Simulation summary

crystal & space group & system & method & remark & Hall carrier concentration n_H at 295 K (from the magnitude of the mean R_H) [×10²² cm⁻³] & Hall mobility per nanometre of carrier mean free path (T = 295 K) [cm2/V·s] \\
\hline
In1 Ni2 Y2 & Cmmm, #65 & crystal structure from r2SCAN, cell edges c, a, b in order of increasing length & r2SCAN + SOC + Boltzmann transport with a constant mean free path & the same calculation in r2SCAN missed its lab check; so anisotropic that a polycrystal's value can lie far from the mean & 8.46 & 0.508 \\
Au1 Ni3 Si6 & R-3m, #166 & at the r2SCAN equilibrium geometry & LAK + Boltzmann transport with a constant mean free path & the same calculation in r2SCAN missed its lab check; so anisotropic that a polycrystal's value can lie far from the mean & 2.45 & 1.41 \\
CsCl-type YAu & - & at the r2SCAN equilibrium geometry & HSE06 + Boltzmann transport with a constant mean free path & the same calculation in r2SCAN missed its lab check & 12.0 & 0.434 \\
Zr5GeSb3 & P63/mcm & r2SCAN structure & PBEsol + Boltzmann transport with a constant mean free path & the same calculation in r2SCAN missed its lab check & 0.454 & 5.21 \\